Calculated properties

formula, space group, functional, result
Hf6IrGa2, P-62m, r²SCAN, resistivity times mean free path along worst axis 24.1 ×10⁻¹⁶ Ω m²
CaNi2Zn9, I4_1/amd, r²SCAN, colour CIELAB (L*) 83; colour CIELAB (a*) 2; colour CIELAB (b*) 0.00; colour CIELAB (C*) 2
GdZnAsO, P4/nmm, r²SCAN, bulk modulus 81 GPa
KNa5I6, C2/m, r2SCAN+rVV10, volume 34.4 Å³ per atom
RbK2Mg3H9, R-3m, r²SCAN, hole mass (in the ab plane) 1.2 m_e; hole mass (along c) 0.85 m_e
TbRh4B4, P42/nmc, r²SCAN, elastic constant (C11) 441 GPa; elastic constant (C12) 143 GPa; elastic constant (C13) 152 GPa; elastic constant (C33) 422 GPa; elastic constant (C44) 75.3 GPa; elastic constant (C66) 100 GPa
LiAcPu2N4, Cmcm, r²SCAN, nearest neighbours (Li–N) 1.97 Å; nearest neighbours (Pu–N) 2.26 Å; nearest neighbours (Ac–N) 2.66 Å
K4Pa3NpO12, Im-3m, r2SCAN shifted to the HSE06 gap, onset of direct absorption at 10 per μm 5.14 eV; direct absorption at 589 nm 0.00 per μm; efficiency of an ideal solar cell 0.5 μm thick by direct absorption 0.1 %
La3Zn3In2, Cmcm, r²SCAN, interband ε2 (0.5 eV) 63; interband ε2 (0.75 eV) 43; interband ε2 (1 eV) 31; interband ε2 (1.25 eV) 30; interband ε2 (1.5 eV) 28; interband ε2 (2 eV) 22
NbVCSe2, P3m1, r2SCAN+rVV10, mean interband ε2 from 800 to 2500 nm 22
Sr3ZnAl, Cmcm, r2SCAN+rVV10, plasma frequency 2.52 eV; rms Fermi velocity 3.59 ×10⁵ m/s; resistivity times mean free path 32.1 ×10⁻¹⁶ Ω m²; lowest plasma frequency 2.40 eV; highest plasma frequency 2.69 eV; resistivity times mean free path along best axis 29.6 ×10⁻¹⁶ Ω m²
LaRhIn, P-62m, r²SCAN, permittivity at 633 nm (ε1) 4.4; permittivity at 633 nm (ε2) 20
Heusler Ru2MnSn, -, r²SCAN, elastic constant (C11) 315 GPa; elastic constant (C12) 149 GPa; elastic constant (C44) 130 GPa
Na2Sc2HfSe6, C2/m, r2SCAN+rVV10 shifted to the HSE06 gap, refractive index at 589 nm (perpendicular to the ab plane) 2.56; refractive index at 589 nm (along a) 3.03; refractive index at 589 nm (along b) 3.04
Na3TaS4, Fdd2, r²SCAN, electron density of states mass 1.5 m_e; effective density of conduction states at 300 K 4.4e+19 per cm³; distance to the next conduction band 0.04 eV; hole mass 14 m_e; hole density of states mass 7.9 m_e; effective density of valence states at 300 K 5.6e+20 per cm³
CsEu(CO3)2, C2/c, r²SCAN, other spins edge below the valence band top 0.34 eV; other spins edge above the conduction band bottom 4.12 eV